- Cu2Al3 (space group P-3m1), randomly placed Al atoms on Cu sites, 6.0 per 100 lattice sites, or 15% of the Cu sites: r²SCAN on PBEsol geometries (remark: a cell changed shape, which a film might not allow; it may no longer have this structure) approximate Al share of the projected DOS at the Fermi level 41 %, approximate Cu share of the projected DOS at the Fermi level 59 %
- orthorhombic TiSi2 (titanium disilicide) (space group Fddd), random distribution of Mo on the Ti sublattice, defect-to-lattice-site ratio 6.2:100, corresponding to 19% of the titanium positions: r²SCAN on PBEsol geometries approximate Ti share of the projected DOS at the Fermi level 66 %, approximate Si share of the projected DOS at the Fermi level 16 %, approximate Mo share of the projected DOS at the Fermi level 18 %
- hexagonal Al3Zr4 (space group P6/mmm), random distribution of Al on the Zr sublattice, defect-to-lattice-site ratio 6.2:100, corresponding to 11% of the zirconium positions: r²SCAN on PBEsol geometries approximate Zr share of the projected DOS at the Fermi level 93 %, approximate Al share of the projected DOS at the Fermi level 7 %
- HfN (space group Fm-3m), randomly placed F atoms on N sites, 2.9 per 100 lattice sites, or 6% of the N sites: r²SCAN on PBEsol geometries approximate Hf share of the projected DOS at the Fermi level 84 %, approximate N share of the projected DOS at the Fermi level 15 %, approximate F share of the projected DOS at the Fermi level 1 %
- Cu (space group Fm-3m), randomly placed Ag atoms on Cu sites, 5.8 per 100 lattice sites: r²SCAN on PBEsol geometries approximate Cu share of the projected DOS at the Fermi level 95 %, approximate Ag share of the projected DOS at the Fermi level 5 %
- cubic Rh (metallic rhodium) (space group Fm-3m), random distribution of Zn on the Rh sublattice, concentration of 2.9 per 100 host sites: r²SCAN on PBEsol geometries approximate Rh share of the projected DOS at the Fermi level 100 %, approximate Zn share of the projected DOS at the Fermi level 0.0 %
- hexagonal Ru (elemental ruthenium) (space group P63/mmc), random distribution of In on the Ru sublattice, concentration of 12.0 per 100 host sites: r²SCAN on PBEsol geometries approximate Ru share of the projected DOS at the Fermi level 97 %, approximate In share of the projected DOS at the Fermi level 3 %
- tetragonal CuAl2 (copper dialuminide) (space group I4/mcm), random distribution of Pt on the Cu sublattice, defect-to-lattice-site ratio 11.9:100, corresponding to 36% of the copper positions: r²SCAN on PBEsol geometries approximate Cu share of the projected DOS at the Fermi level 32 %, approximate Al share of the projected DOS at the Fermi level 41 %, approximate Pt share of the projected DOS at the Fermi level 27 %
- ZrN (space group Fm-3m), randomly placed Ru atoms on Zr sites, 2.9 per 100 lattice sites, or 6% of the Zr sites: r²SCAN on PBEsol geometries approximate Zr share of the projected DOS at the Fermi level 75 %, approximate N share of the projected DOS at the Fermi level 17 %, approximate Ru share of the projected DOS at the Fermi level 8 %
- cubic RuSi (ruthenium monosilicide) (space group Pm-3m), random distribution of Cl on the Si sublattice, defect-to-lattice-site ratio 6.1:100, corresponding to 12% of the silicon positions: r²SCAN on PBEsol geometries approximate Si share of the projected DOS at the Fermi level 9 %, approximate Ru share of the projected DOS at the Fermi level 84 %, approximate Cl share of the projected DOS at the Fermi level 7 %
- cubic Ta (elemental tantalum) (space group Im-3m), random distribution of Sb on the Ta sublattice, concentration of 12.0 per 100 host sites: r²SCAN on PBEsol geometries approximate Ta share of the projected DOS at the Fermi level 98 %, approximate Sb share of the projected DOS at the Fermi level 2 %
- orthorhombic ZrSi2 (zirconium disilicide) (space group Cmcm), random distribution of C on the Si sublattice, defect-to-lattice-site ratio 5.9:100, corresponding to 9% of the silicon positions: r²SCAN on PBEsol geometries approximate Zr share of the projected DOS at the Fermi level 65 %, approximate Si share of the projected DOS at the Fermi level 29 %, approximate C share of the projected DOS at the Fermi level 6 %
- orthorhombic NiSi (nickel monosilicide) (space group Pnma), random distribution of Zn on the Si sublattice, defect-to-lattice-site ratio 12.0:100, corresponding to 24% of the silicon positions: r²SCAN on PBEsol geometries (remark: a cell changed shape, which a film might not allow) approximate Ni share of the projected DOS at the Fermi level 84 %, approximate Si share of the projected DOS at the Fermi level 11 %, approximate Zn share of the projected DOS at the Fermi level 5 %
- orthorhombic RhSi (rhodium monosilicide) (space group Pnma), randomly distributed C interstitials, concentration of 6.0 per 100 host sites: r²SCAN on PBEsol geometries (remark: the interstitials may not be on their most stable site; a cell changed shape, which a film might not allow) approximate Si share of the projected DOS at the Fermi level 12 %, approximate Rh share of the projected DOS at the Fermi level 81 %, approximate C share of the projected DOS at the Fermi level 7 %
- NiSi2 (space group Fm-3m), randomly placed Co atoms on Ni sites, 12.1 per 100 lattice sites, or 36% of the Ni sites: r²SCAN on PBEsol geometries approximate Ni share of the projected DOS at the Fermi level 40 %, approximate Si share of the projected DOS at the Fermi level 32 %, approximate Co share of the projected DOS at the Fermi level 29 %